GFN1-xTB (tight binding) gives SnSiGe₂ (space group Pm) (ordering with Pm symmetry, 44% of pairs unlike) a total energy with respect to the Pm configuration with 56% unlike-atom pairs of 18.20 meV atom⁻¹. PBE predicts that Ga₂PAs (space group Pmm2) (remark: doubtful: it includes the strain energy of another functional's geometry) has a total energy with respect to the Pm configuration with 56% unlike-atom pairs of 2.039 meV atom⁻¹.